crystal & symmetry & functional & dense L/S contrast of the mask [%] & best focus (BF) difference between two pitches on the photomask [nm] \\
\hline
Mg8Au6Al & R-3, #148 & Meep, on r²SCAN & 94.8 & 17.3 \\
MgAgBi & F-43m & Meep, on r²SCAN+rVV10 & 93.8 & 17.2 \\